{"formula": "CH₂CHCH₂O* → CH₂CHCH₂* + O* on Ru(0001)", "xc": "RPBE//rev-vdW-DF2", "remark": "not checked against measurements", "ΔE_rxn (species adsorbed separately) [eV]": -0.82}
{"formula": "dissociative electron ionisation of isolated ReO(NH₂) (products: ReO, NH₂⁺, 2 e⁻)", "xc": "PBE0-D3(BJ)//ωB97X-D3(BJ)", "remark": "not checked against measurements; a ground state's spin is unsure; lacks the spin-orbit correction", "minimum energy thermochemically required for the reaction at 0 K [eV]": 15.34}
{"formula": "gallium(III) arsenide", "case": "gold-on-gallium substitution (Au_Ga), 1×10²⁰ cm⁻³ of defects in the -2 charge state, neglecting phonon-carrier scattering", "xc": "HSE06 (partly with r2SCAN force constants) + T-matrix and Boltzmann transport", "remark": "the same calculation in r2SCAN missed its lab check on dopants that give free carriers; the defect's scattering is probably a little low; from a small supercell, whose images affect the defect strongly", "κ_lat(200 K) [W m⁻¹ K⁻¹]": 30.6, "κ_lat(400 K) [W m⁻¹ K⁻¹]": 18.2, "κ_lat(600 K) [W m⁻¹ K⁻¹]": 13.0}
{"formula": "monoclinic zirconium oxide", "sg": "P2₁/c", "case": "osmium-on-zirconium substitution (Os_Zr), net magnetization 1 μB (q = -3), 0 μB (q = -4), metastable geometry for q = -4", "xc": "HSE06", "remark": "one charge is never the lowest (negative U); it has rearranged away from the named sites", "ε(3−/4−) − Ev [eV]": 5.15, "Ec − ε(3−/4−) [eV]": 0.14}
{"formula": "OH/H-terminated Si(100)-(2×1) (one of each per dimer, all OH on the same side of the dimer row)", "case": "O atom (in C3H7O; bonded to C, and to Si of the surface) of reacted acetone (turned into C3H7O (with H from the slab, on Si)), coverage 0.85 × 10¹⁴ cm⁻²", "xc": "HSE06 ΔSCF on r2SCAN+rVV10 geometries", "remark": "not checked against measurements; other products may be lower", "core-level O 1s binding-energy shift (relative to O bonded to C in gaseous acetone) [eV]": -2.01}
{"formula": "an adatom of Ti on free-standing monolayer phosphorene", "xc": "dielectric-dependent range-separated hybrid r2SCAN", "lowest-energy charge state for a mid-gap Fermi level [e]": 0.00, "upper limit of the stable charge-state range [e]": 1, "q_min (stable charge states) [e]": 0.00}
{"formula": "dissociation of (CH₃)₃CN* into CH₃C(CH₂)(CH₃)N* and H* on N-terminated ε-TaN(10-11)", "xc": "rev-vdW-DF2", "C-H separation at the saddle point for the dissociating bond [angstrom]": 1.50, "ν_imag of the transition state (magnitude, slab frozen) [cm⁻¹]": 1134, "Bader charge on the adsorbate in the transition state (net) [e]": -1.05, "E_ZPE(TS) − E_ZPE(IS) [eV]": -0.13}
{"formula": "V_O near an interface of HfO₂/SiO₂/Si(001)", "case": "in SiO₂ (amorphous), 0.1 Å away from its boundary with the upper (001) side of the Si slab, interface no. 1, site with 2-fold silicon coordination", "xc": "HSE06", "remark": "one site in one model; this method missed its lab check", "one third of the trace of the 29Si hyperfine tensor A, atom with the most spin, charge state -1 [MHz]": -437.8}